PET-OMat-S (machine-learned potential) predicts that Al$_{2}$B$_{2}$GaN$_{5}$ in R3m has a G$_{H}$ of 110.0 GPa, a Young's modulus (Voigt–Reuss–Hill average) of 283.5 GPa, an elastic stiffness c11 of 335.9 GPa, an elastic stiffness c12 of 187.2 GPa, an elastic stiffness c13 of 97.15 GPa and an elastic stiffness c33 of 591.8 GPa.
PET-MAD-S 1.6 (machine-learned potential) gives ordered VSe$_{0.5}$S$_{0.5}$ in P$\bar{6}$m2 a G$_{H}$ of 94.98 GPa, a Young's modulus (Voigt–Reuss–Hill average) of 231.4 GPa, an elastic stiffness c11 of 210.1 GPa, an elastic stiffness c12 of 74.55 GPa, an elastic stiffness c13 of 95.72 GPa and an elastic stiffness c33 of 307.2 GPa.
SevenNet-0 (machine-learned potential) predicts that TaWMoN3 in R3 has a G$_{H}$ of 93.66 GPa, a Young's modulus (Voigt–Reuss–Hill average) of 255.8 GPa, an elastic stiffness c11 of 452.1 GPa, an elastic stiffness c12 of 250.4 GPa, an elastic stiffness c13 of 215.6 GPa and an elastic stiffness c33 of 599.9 GPa.
SevenNet-l3i5 (machine-learned potential) predicts that Mg3PdNi8 in P-4m2 has a G$_{H}$ of 57.88 GPa, a Young's modulus (Voigt–Reuss–Hill average) of 152.6 GPa, an elastic stiffness c11 of 224.6 GPa, an elastic stiffness c12 of 88.49 GPa, an elastic stiffness c13 of 109.7 GPa and an elastic stiffness c33 of 196.5 GPa.